Simulation summary

## AlCu (R3̄m), (101̄0) facet, film thickness 5.6 Å
PBE results
mean distance to the nearest neighbour: 2.515 Å
distance between the film's outermost nuclei: 4.801 Å
shortest distance between two atoms: 2.474 Å